Calculated properties

fluorinated β-Ga2O3(010) with 2.9 terminal and 8.7 bridging F per nm², surface Ga atom (bonded to 3 F and 3 O; 1.5 Å below the adsorbate-free surface's top heavy atom) beside reacted SiMe3Cl (split into C3H9Si (on F) and Cl (on Ga)), adsorbed at an areal density of 0.73/nm² by HSE06 ΔSCF on r2SCAN+rVV10 geometries (remark: its lab check passed, but had no case like this; the surface is metastable, as it has a lower form; other products may be lower) => Ga 2p3/2 chemical shift referenced to the substrate's own Ga 2p3/2 line -0.12 eV